Calculations on triclinic AlIn₂Mg₄CuAgLiS₁₀ in P1, No. 1 with r2SCAN yield a mass per unit volume of 3.21 g/cm³, an energy above the convex hull of competing phases of 31 meV per atom and a cohesive energy E_c of 3.83 eV/atom.

Calculations on monoclinic Ga₂CaO₄ with HSE06 yield a calculated minimum direct energy gap of 4.88 eV and a calculated fundamental gap including spin–orbit effects of 4.88 eV.

With r2SCAN+rVV10, we obtain for orthorhombic TaNaRbNCl₄ in Ama2, No. 40 a formation energy from the elements of -1.67 eV/atom.

Calculations on triclinic Fe₉O₁₀ in P1̄, No. 2 with r2SCAN+U yield a mass per unit volume of 5.55 g/cm³ and an energy above the convex hull of competing phases of 42 meV per atom.

Calculations on trigonal Mg₂Tb₃Na₂B₄ in P3̄m1, No. 164 with r2SCAN+rVV10 yield a mass per unit volume of 4.77 g/cm³, an energy above the convex hull of competing phases of 58 meV per atom and a Fermi-level density of states of 0.51 per eV per atom.

With r2SCAN, we obtain for cubic ordered In₀.₇₅Al₀.₂₅P in P4̄3m, No. 215 a V/N of 24.3 A^3/atom.

Calculations on the (110) surface plane of orthorhombic SnCd₂GeN₄ in Pmn2₁, No. 31 with r2SCAN+rVV10 yield an E_surf of 1.52 J m⁻².

With r2SCAN+U, we obtain for LiMg7AlV6O15 in P1 a bulk elastic modulus of 170 GPa.

With HSE06, we obtain for NdAgO2 in R-3m (remark: 4f levels left out) a calculated minimum direct energy gap of 4.22 eV.

Calculations on orthorhombic Ca₂SrB₁₂O₂₁ in Pmn2₁, No. 31 with r2SCAN yield a calculated energy band gap of 7.13 eV.

With HSE06, we obtain for tetragonal Ag₃AsSe₄ in I4̄2m, No. 121 a calculated minimum direct energy gap of 0.62 eV and a calculated fundamental gap including spin–orbit effects of 0.53 eV.

Calculations on tetragonal Sc₁₆CsN₁₆ in P4̄2m, No. 111 with r2SCAN yield a mass per unit volume of 4.03 g/cm³, an energy above the convex hull of competing phases of 91 meV per atom, a cohesive energy E_c of 6.32 eV/atom and a Fermi-level density of states of 0.08 per eV per atom.

Calculations on the (010) surface plane of monoclinic Zr₃Mg₂N₅ in C2/m, No. 12 with r2SCAN yield an electron work function of 2.34 eV.

Calculations on orthorhombic Mg₂AlO₅B in Pbam, No. 55 with HSE06 yield a calculated energy band gap of 7.27 eV.

With PBEsol, we obtain for Cs2SiTe3 in C2/m a mass per unit volume of 4.31 g/cm³ and an energy above the convex hull of competing phases of 3 meV per atom.

With r2SCAN, we obtain for monoclinic ordered PdSn₀.₅Ge₀.₅ in P2₁/m, No. 11 a mass per unit volume of 9.37 g/cm³, an energy above the convex hull of competing phases of 16 meV per atom, a cohesive energy E_c of 4.28 eV/atom and a Fermi-level density of states of 0.30 per eV per atom.